DFT (r2SCAN) predicts that hexagonal Co$_{2}$CaO$_{4}$ (P-6) (no spin) has a G of 115 GPa and a Young's modulus E of 293 GPa.
DFT (r2SCAN) gives orthorhombic Mn$_{9}$LiGe$_{8}$Te$_{18}$ (Cmmm) a maximum magnetic moment on an individual atom of 4.47 Bohr magnetons, a saturation magnetisation μ_0M_s of 0.05 T, an absolute value of the spin polarization at E$_{F}$ of 28 % and a ferromagnetic stabilization energy relative to the lowest competing magnetic order of -382 meV per magnetic atom.
DFT (r2SCAN) predicts that CsBaSb (P4/nmm) has a G of 5 GPa and a Young's modulus E of 13 GPa.
DFT (r2SCAN) gives the (100) surface of cubic PbSr$_{3}$O$_{4}$ (Pm-3m) a surface formation energy of 0.49 J/m².
r²SCAN+rVV10 gives LiCdAl3P4 (P-4m2) a magnetic moment per atom of 0.00 μ_B/atom.
derived from AMSET without the carriers' screening of phonons (r²SCAN's bands fitted to HSE06's, with spin-orbit coupling), and from the phonons' Boltzmann equation (r²SCAN) predicts that orthorhombic In$_{2}$S$_{3}$ (indium sulfide) (Fddd) (temperature: 300) has a peak n-type ZT at 300 K with the calculated lattice thermal conductivity of 0.12.
DFT (r2SCAN) gives rhombohedral Zr$_{3}$Sc$_{4}$MnN$_{8}$ (R-3m) a mass per unit volume of 5.56 g/cm^3, an energy relative to competing phases of 14 meV atom⁻¹, a cohesive energy of 6.59 eV atom⁻¹ and a N(E$_{F}$) of 0.15 per eV per atom.
r²SCAN+rVV10 predicts that rhombohedral ordered K$_{0.5}$Na$_{0.5}$Cu$_{3}$S$_{2}$ (R-3m) has a lowest optical phonon frequency at Γ of 41 cm⁻¹ and a highest Γ-point phonon frequency including LO–TO splitting of 447 cm⁻¹.
r²SCAN+rVV10 gives the (0001) surface of hexagonal Sb$_{2}$Se$_{2}$S (P6$_{3}$mc) a surface formation energy of 0.16 J/m².
DFT (r2SCAN) gives tetragonal Pd$_{6}$PH$_{2}$ (P4/mmm) an E$_{f}$ of -0.27 eV atom⁻¹.
DFT (r2SCAN) gives Ta4OsSi3 (I4/mcm) a magnetic moment per atom of 0.00 μ_B/atom.
HSE06, on the structure from r²SCAN, of the electrons alone, at long wavelengths gives K3Bi3Ti4V2O18 (P2) a real part of the refractive index of 2.141 and a linear birefringence of 0.064.
r²SCAN+rVV10 predicts that orthorhombic Bi$_{9}$AgMg$_{4}$Sr$_{9}$ (Pmc2$_{1}$) has a magnetic moment per atom of 0.00 μ_B/atom.
r²SCAN+U predicts that monoclinic Cr$_{3}$Fe$_{2}$Ag$_{4}$Na$_{3}$O$_{16}$ (Cm) has an E$_{f}$ of -1.40 eV atom⁻¹.
DFT (PBEsol) gives rhombohedral Ga$_{8}$Ni$_{9}$Mg$_{2}$ (R-3m) a resistivity of a square wire of width 8 nm at 300 K of 9.6 μΩ cm.
DFT (r2SCAN) predicts that CuFeS2 (I-42d) has a magnetic moment per atom of 0.00 μ_B/atom.